SbNO in P32 was studied in MACE-MPA-0 (machine-learned potential), where its volume per atom equals 19 Å³ per atom. Within rVV10, Zr3S5Te in P3m1 is found to have a volume per atom of 24 Å³ per atom. ordered Sn₀.₂₅Si₀.₇₅ in P3̄m1, no. 164 (at 3 GPa) was studied in DFT (r2SCAN), where its volume per atom equals 23 Å³ per atom. Ga₂TiMg in P4/mmm, no. 123 was studied in AM05, where its volume per atom equals 16 Å³ per atom.